[DFT-PBEsol] cubic double perovskite WZnSr₂O₆ (remark: doubtful): mh* (harmonic average over directions) = 0.685 m0
[DFT-PBE] SrPbTi2O6 (Amm2), -3% biaxial strain in the (001) plane, other dimensions held: mh* (harmonic average over directions) = 0.625 m0
[DFT-PBEsol] ZrPbO₃ (Pnma, #62), +2% uniaxial strain along [010] (remark: doubtful): mh* (harmonic average over directions) = 0.834 m0
[DFT-PBE] Tl₂TeO₃ (C2/m, #12) (remark: doubtful): mh* (harmonic average over directions) = 1.247 m0
[vdW-DF] Sr3V2O8 (R-3m), +1.2% uniaxial strain along [0001]: mh* (harmonic average over directions) = 2.215 m0, strain energy per atom = 0.894 meV/atom, uniaxial stress (tension positive) = 1.563 GPa
[PW91] Cd₂RbCsF₆ (Fm3̄m, #225) (remark: doubtful): mh* (harmonic average over directions) = 1.020 m0
[DFT (LDA)] TiLi₈GeO₈ (Amm2, #38) (remark: doubtful): mh* (harmonic average over directions) = 2.315 m0
[DFT (LDA)] SiH (P3̄m1, #164), -1% biaxial strain in the (0001) plane: mh* (harmonic average over directions) = 0.281 m0, strain energy per atom = 1.645 meV/atom, mean in-plane normal stress in the tension-positive convention = -1.530 GPa
[DFT-PBE] rhombohedral FeBiO₃ (remark: doubtful: the k-points may have missed a band edge, or a crossing of bands): mh* (harmonic average over directions) = 3.191 m0
[DFT-PBE] Mg4TeSe3 (P-43m): mh* (harmonic average over directions) = 0.483 m0
[DFT-PBE] Al₂In₂AsSb₃ (Pmm2, #25), -1.6% biaxial strain in the (100) plane: mh* (harmonic average over directions) = 0.105 m0
[DFT-r2SCAN] Al₃B₅N₈ (Imm2, #44): mh* (harmonic average over directions) = 1.414 m0
[DFT-PBEsol] MgTa2O6 (P42/mnm), +1.6% uniaxial strain along [001] (remark: doubtful): mh* (harmonic average over directions) = 1.885 m0
[DFT-PBEsol] GaSc₃O₆ (R3, #146), -1.5% biaxial strain in the (11-20) plane (remark: doubtful): mh* (harmonic average over directions) = 1.325 m0
[DFT-PBEsol] Cd5Zn5S2Te8 (Cm), +2% biaxial strain in the (100) plane, other dimensions held (remark: doubtful: the gap is so narrow that the bands may be inverted): mh* (harmonic average over directions) = 0.164 m0
[DFT (LDA)] cubic WCdSr₂O₆, at 2 GPa: mh* (harmonic average over directions) = 0.601 m0